Computed values

We ran r2SCAN+rVV10 on the etch step (*N)(*O)2SiF + HCl(g) → (*N)(*O)SiClF + *OH (HCl breaking the Si-O back bond) on amorphous Si2N2O with 1.7 NH2, 3.4 OH and 3.4 NH per nm² (at the Si that starts bonded to F at 1.59, O at 1.62, O at 1.62 and N at 1.70 Å, whose 1.62 Å bond breaks, 1.18 nm² cell) (remark: its edge-sharing tetrahedra may be unusually reactive; one patch of a glass that a learned potential made; one site of one small amorphous model; the surface is metastable, as it has a lower form) and found that its d(Si–Cl) of the new bond in the product is 2.06 angstrom and its d(O–H) of the new bond in the product is 0.97 angstrom.